First-principles data

At the PBE level, tetragonal GeTiO₄ (P4̄2₁m) shows a computed lowest direct bandgap of 1.389 eV.
According to r2SCANh, rhombohedral LaInO₃ (R3̄c) has a computed lowest direct bandgap of 4.497 eV.